the boron atom moving along the Se–Si⁴⁺–O linkage, with selenium in place of one oxygen atom, at the interface between Si(001) and SiO2 (around site 27 of model B, Si–O–Si bond angles of 153° and 144°) was studied in PET-MAD (a learned potential), where its net energy change on hopping equals 1.48 eV and its migration energy equals 2.57 eV. an elementary thallium diffusion step from O to O past Si⁴⁺ at the interface of SiO2 with (001)-oriented silicon (structural model A, site 24, Si-O-Si bridges of 148° and 119°) was studied in PET-MAD (a learned potential), where its net energy change on hopping equals -3.18 eV and its migration energy equals 0.0414 eV. Within HSE06 (VASP, on a learned potential's structure), boron diffusion via the Si⁰–Si²⁺–O pathway at the SiO2/Si(110) interface (model E, entry 21, d(Si–Si) = 2.37 Å, ∠Si–O–Si = 134°, charge q = +1) is found to have a net energy change on hopping of 0.688 eV and a migration energy of 2.97 eV. Within PET-MAD (a learned potential), B hopping along Si³⁺-N(for O)-Ge(for Si⁴⁺) at a Si(001)/SiO2 interface, model B (across 25: Si-O-Si 153°) at +6.0% strain is found to have a net energy change on hopping of -0.553 eV and a migration energy of 0.371 eV. Within PET-MAD (a learned potential), Si hopping along Si⁴⁺-O-Si⁴⁺ in amorphous SiO2, model B (across 46: Si-O-Si 160°) at +8.0% strain is found to have a net energy change on hopping of -0.195 eV and a migration energy of 1.44 eV. oxygen migration along the Ge-CH2-Si⁴⁺ bridge with germanium in place of one Si⁴⁺ and CH2 in place of O in amorphous SiO2 with a single oxygen vacancy (across 39: Si-O-Si angle of 148°) was studied in PET-MAD (a learned potential), where its net energy change on hopping equals -0.800 eV and its migration energy equals 1.22 eV. Ga hop along O–Sc–O (Sc for Si⁴⁺, Si(110)/SiO2 interface, model C, around site 23, θ(Si–O–Si) = 140°, 130°) was studied in PET-MAD (a learned potential), where its net energy change on hopping equals 0.555 eV and its migration energy equals 1.53 eV. oxygen migration via Si³⁺–Si³⁺–O in model B of the Si(001)/SiO2 interface (entry 1, d(Si–Si) = 2.26 Å, ∠Si–O–Si = 123°) at a strain of -6.0% was studied in PET-MAD (a learned potential), where its net energy change on hopping equals 6.57 eV and its migration energy equals 6.83 eV. Within PET-MAD (a learned potential), Ge diffusion in a-SiO2 model G along Si⁴⁺–O–Si⁴⁺ linkage 2 (∠Si–O–Si = 119°) is found to have a net energy change on hopping of -0.133 eV and a migration energy of 0.16 eV. the P hop along Si3+–O–Si4+ bridge no. 10 (bridging angle 138°) in Si(001)–SiO2 interface model B was studied in PET-MAD (a learned potential), where its net energy change on hopping equals 0.0303 eV and its migration energy equals 1.03 eV. an elementary gallium diffusion step from O to O past Si⁴⁺ at the interface of SiO2 with (001)-oriented silicon (structural model A, site 6, Si-O-Si bridges of 131° and 137°) was studied in PET-MAD (a learned potential), where its net energy change on hopping equals 1.45 eV and its migration energy equals 2.04 eV. Within PET-MAD (a learned potential), the carbon jump along Si(IV)-N-Si(IV) in amorphous SiO2 model G (across bridge 21, a 130° Si-O-Si bridge with O replaced by N) is found to have a net energy change on hopping of -0.0251 eV and a migration energy of 1.39 eV. Within r2SCAN (VASP, on a learned potential's structure, mesh: 2, spin orbit: False), silicon migration across the Ge–O–Si²⁺ bridge (no. 10, germanium in place of another Si²⁺, Si–O–Si = 139°) in model A of the (001) silicon/SiO2 interface strained by +2.0% is found to have a net energy change on hopping of 0.917 eV and a migration energy of 2.15 eV. arsenic diffusion via the Si⁰–Si²⁺–O pathway at a rough SiO2/Si(001) interface (entry 27: d(Si–Si) = 2.45 Å, ∠Si–O–Si = 142°) was studied in PET-MAD (a learned potential), where its net energy change on hopping equals 1.14 eV and its migration energy equals 1.98 eV. Within HSE06, B hopping along Ge(for Si⁰)-Ge(for Si¹⁺)-O at a Si(110)/SiO2 interface, model A (entry 77: Si-Si 2.39 Å, Si-O-Si 164°) is found to have a net energy change on hopping of -1.75 eV and a migration energy of 0.878 eV. N hopping along Si⁰-Si²⁺-O at a Si(001)/SiO2 interface, model B (entry 21: Si-Si 2.35 Å, Si-O-Si 142°) at -1.2% strain was studied in HSE06 (CP2K, on relaxed structures), where its net energy change on hopping equals 4.41 eV and its migration energy equals 4.82 eV. Within PET-MAD (a learned potential), Ge migration along Si⁰–C–CH2 (C replacing Si¹⁺, CH2 replacing O) at the Si(110)/SiO2 interface under +0.2% strain (model A, entry 46, Si–Si bond length 2.36 Å, Si–O–Si bond angle 146°) is found to have a net energy change on hopping of -0.578 eV and a migration energy of 1.50 eV. selenium migrating along Si⁰-Si²⁺-O (entry 21, with 2.35 Å Si-Si bond and 142° Si-O-Si angle) at the model B interface between (001) silicon and SiO2 at a strain of -1.5% was studied in r2SCAN (VASP, on a learned potential's structure), where its net energy change on hopping equals 2.60 eV and its migration energy equals 3.57 eV. S hopping along Ge(for Si¹⁺)-Po(for O)-Ge(for Si⁴⁺) at a Si(111)/SiO2 interface, model C (across 30: Si-O-Si 144°) was studied in r2SCAN (VASP, relaxed), where its net energy change on hopping equals 0.398 eV and its migration energy equals 1.12 eV. Within r2SCAN (VASP, relaxed), carbon moving from the NH-substituted O site past Si⁴⁺ to O at the interface between Si(001) and SiO2 (model A, Si–O–Si angles of 148° and 148° around site 28) is found to have a net energy change on hopping of 0.927 eV and a migration energy of 2.62 eV. Within r2SCAN (CP2K, relaxed), the Si³⁺–Si³⁺–O jump of Pd in model B of the SiO2/Si(001) interface (entry 1, 2.26 Å Si–Si bond, 123° Si–O–Si angle) is found to have a net energy change on hopping of 3.42 eV and a migration energy of 3.53 eV. Within PET-MAD (a learned potential), the aluminum atom moving along the Se–Si⁴⁺–O linkage, with selenium in place of one oxygen atom, at the interface between Si(001) and SiO2 (around site 27 of model B, Si–O–Si bond angles of 153° and 144°) is found to have a net energy change on hopping of 1.41 eV and a migration energy of 2.64 eV. the hop of sulfur along Si(III)-O-Si(IV) (across site 12, bond angle of 136° at O) at the model C interface between silicon (110) and SiO2 under -0.1% strain was studied in r2SCAN (VASP, relaxed), where its net energy change on hopping equals -0.137 eV and its migration energy equals 0.862 eV. Si hopping along C(for Si³⁺)-O-Si⁴⁺ at a Si(001)/SiO2 interface, model B (across 1: Si-O-Si 123°) was studied in PET-MAD (a learned potential), where its net energy change on hopping equals 1.88 eV and its migration energy equals 2.96 eV.